Calculated properties

* AlOCl (Pmmn, orthorhombic): HSE06+D3 computed bandgap energy 7.59 eV